Computed values

## Cs3RhO3 (space group Cmcm)
r²SCAN+rVV10 results
electron m* (∥ a): 1.1 mₑ
electron effective mass along the b axis: 4.8 mₑ
electron mass parallel to the c-axis: 12 mₑ

## C11H11N3O6S (space group Cc)
r²SCAN+rVV10 results
electron effective mass along a direction 18° from [101]: 11 mₑ
electron effective mass along the b axis: 14 mₑ
electron effective mass along a direction 6° from [10−1]: 26 mₑ

## CsRb2ScCl6 (space group P21/c)
r²SCAN+rVV10 results
electron effective mass along the b axis: 7.5 mₑ
effective electron mass at 17° to the a direction: 7.6 mₑ
electron effective mass in a direction tilted 17 degrees from the perpendicular to the ab plane: 11 mₑ

## Pb2SCl2 (space group P-3m1)
r²SCAN+rVV10 results
mn* parallel to the (001) plane: 0.29 mₑ
electron mass parallel to the c-axis: 28 mₑ

## C8H16 (space group P21/c)
r²SCAN+rVV10 results
out-of-plane (⊥ ab) electron effective mass m*: 1.0 mₑ
electron effective mass along the b axis: 1.5 mₑ
electron m* (∥ a): 2.0 mₑ

## OsOCl2 (space group Immm)
r²SCAN+rVV10 results
electron effective mass along the b axis: 0.11 mₑ
electron m* (∥ a): 12 mₑ
electron mass parallel to the c-axis: 19 mₑ

## CaY2F8 (space group P4/mmm)
r2SCAN results
mn* parallel to the (001) plane: 1.9 mₑ
electron mass parallel to the c-axis: 4.7 mₑ

## RbScF4 (space group Cmcm)
r2SCAN results
electron m* (∥ a): 1.6 mₑ
electron mass parallel to the c-axis: 22 mₑ

## LaZnBiO (space group P4/nmm)
r2SCAN results
mn* parallel to the (001) plane: 0.13 mₑ
electron mass parallel to the c-axis: 2.8 mₑ

## Zn4TeSe3 (space group R3m)
r²SCAN+rVV10 results
mn* parallel to the (001) plane: 0.13 mₑ
electron mass parallel to the c-axis: 0.13 mₑ

## C16H11OCl (space group P1)
r²SCAN+rVV10 results
electron m* (∥ a): 3.3 mₑ

## InCr5S8 (space group P1)
r2SCAN results
effective electron mass at 7° to the a direction: 0.35 mₑ
me* at 12° from the (010) plane normal: 3.2 mₑ
electron effective mass along a direction 14° from [001]: 8.9 mₑ

## Cs2NaTiF6 (space group C2/m)
r²SCAN+U results
electron effective mass along the b axis: 41 mₑ

## CaNpTiO6 (space group P-31c)
r2SCAN results
mn* parallel to the (001) plane: 9.3 mₑ

## Rb2IrTe3O12 (space group C2/m)
r2SCAN results
electron effective mass along a direction 6° from [001]: 0.72 mₑ
effective electron mass at 6° to the a* axis: 2.7 mₑ
electron effective mass along the b axis: 3.6 mₑ

## Cs3K3MnCl8 (space group R-3m)
r²SCAN+U+rVV10 results
mn* parallel to the (001) plane: 0.51 mₑ
electron mass parallel to the c-axis: 0.55 mₑ